{"formula": "HfCp2Cl2 adsorbed on amorphous HfO2 with 6.7 OH per nm²", "case": "coverage 0.84 per nm², intact", "xc": "rev-vdW-DF2//r2SCAN+rVV10", "remark": "not checked against measurements; one small patch, and a learned potential made the glass", "adsorption energy (negative if bound) [eV]": -1.17}
{"formula": "amorphous oxide with a metal composition of In:Ga:Zn = 1:1:2", "case": "Zn atom (bonded to 4 O; 3.61 Å from the defect) at interstitial H (charge -1; as a hydroxyl; nearest metals Zn at 2.4 Å, Zn at 2.4 Å, Zn at 2.5 Å, Ga at 2.8 Å and In at 3.0 Å)", "xc": "r2SCAN", "remark": "not checked against measurements; a learned potential made the glass; it may ionize in a larger cell; metals trap two of the electrons, and in HSE06 such forms are almost never as stable as charge +1; without the cell's charged background, about 0.2 eV higher per unit of positive charge; with the core hole its sign may differ", "initial-state Zn 1s binding-energy shift (relative to its element's mean in the defect-free film) [eV]": -0.50, "initial-state Zn 1s binding-energy shift (relative to the same atom without the defect) [eV]": 0.10}
{"formula": "wurtzite gallium nitride", "case": "W at an interstitial site (W_i), in its lowest form at each charge", "xc": "DD-r2SCAN", "remark": "not checked against measurements", "transition level above valence band (+3/+2) [eV]": 1.86, "pressure coefficient of the transition level's height above the valence band (+3/+2) [meV/GPa]": 12, "pressure coefficient of the transition level's depth below the conduction band (+3/+2) [meV/GPa]": 26}
{"formula": "elementary step CHNH2* + * → CNH2* + H* on Ru(10-11)", "xc": "r2SCAN+rVV10//rev-vdW-DF2", "remark": "not checked against measurements", "reaction energy (each species adsorbed separately) [eV]": -0.76}
{"formula": "the gas-phase ion-pair formation e⁻ + SrCp2 → SrCp⁺ + Cp⁻ + e⁻", "xc": "ωB97M-V//ωB97X-D3(BJ)", "remark": "not checked against measurements", "thermochemical threshold energy at 0 K [eV]": 6.90}
{"formula": "amorphous SiO2 with 4.1 OH per nm²", "case": "acetylacetone (enol) adsorbed, 1.45 nm² cell, gas at 10 Pa", "xc": "transition-state theory on r2SCAN+rVV10", "remark": "not checked against measurements; one patch of a glass that a learned potential made; the slab has a lower form", "log10 of the equilibrium fractional coverage by the intact molecule, ignoring reactions (250 °C)": -3.5}
{"formula": "gaseous AlEtCl2", "case": "name: dichloro(ethyl)aluminium", "xc": "ωB97M-V//ωB97X-D3(BJ)", "change in the cation's energy on relaxing from the neutral's geometry [eV]": -0.94}
{"formula": "the reaction Mo(PF2)(PF3)3* → Mo(PF3)3* + PF2* on Mo(110)", "xc": "optB88-vdW//rev-vdW-DF2", "remark": "the same calculation in rev-vdW-DF2 missed its lab check", "activation barrier from the adsorbed reactant [eV]": 0.65}
{"formula": "clean (111) surface of copper", "case": "reaction Ru(tmm)(CO)3 → Ru(tmm)(CO)2* + CO* (Ru(tmm)(CO)3 = tricarbonyl(trimethylenemethane)ruthenium) at a full inhibitor layer of 1,3-dimethylimidazol-2-ylidene (bound by IMe → C5H7N2* + ½ H2; 3.4 per nm²), 1.48 nm² cell, gas at 10 Pa", "xc": "transition-state theory on r2SCAN+rVV10", "remark": "not checked against measurements; an unconfirmed saddle; with estimated vibrations", "log10 of the net rate per site in s⁻¹, ignoring competing reactions (150 °C)": -15.7, "log10 of the net rate per site in s⁻¹, ignoring competing reactions (250 °C)": -12.9, "log10 of the net rate per site in s⁻¹, ignoring competing reactions (350 °C)": -11.2}
{"formula": "Si–F bond rupture in liquid water by H2O attack on Si(SiH3)3–F (a model cluster for halogen-etched Si)", "case": "3 further explicit waters, in pure water, associative path", "xc": "ωB97M-V/SMD//B3LYP-D4", "remark": "this method missed its lab check", "electronic energy of the reactant complex relative to the separated reactants [kJ/mol]": -32.9, "electronic energy of the first transition state relative to the separated reactants (Si-O forms and 2 H transfers) [kJ/mol]": 23.2, "electronic energy of the intermediate relative to the separated reactants (adduct) [kJ/mol]": 21.4, "electronic energy of the second transition state relative to the separated reactants (Si-F breaks and 2 H transfers) [kJ/mol]": 28.4, "electronic energy of the product complex relative to the separated reactants [kJ/mol]": -13.9}
{"formula": "MoCl5* → MoCl4* + Cl* on I-precovered, Si-terminated Mo3Si(110) (5.2 I/nm²)", "case": "1.35 nm² cell", "xc": "harmonic transition-state theory on rev-vdW-DF2", "remark": "this method missed its lab check on clean surfaces' barriers; any barrier to entering the layer is left out; may be too fast, as any rise to the separated fragments isn't counted", "log10 of the reaction probability per collision from the gas (300 °C, if the layer doesn't block it)": 0.0}
{"formula": "bilayer van der Waals heterostructure of WS2 on MoS2 with parallel alignment and AbA BcB stacking order", "case": "sites lettered from the bottom, anions in capitals, strained to a common lattice", "xc": "r2SCAN+rVV10", "remark": "not checked against measurements", "interlayer spacing between the facing atomic planes [Å]": 3.126, "electrostatic potential step (vacuum above minus below) [mV]": -22.3, "interlayer shear mode of rigid layers [cm-1]": 18.8, "interlayer breathing mode of rigid layers [cm-1]": 32.5, "electron transfer from the lower layer to the upper [×10¹² cm⁻²]": 0.72}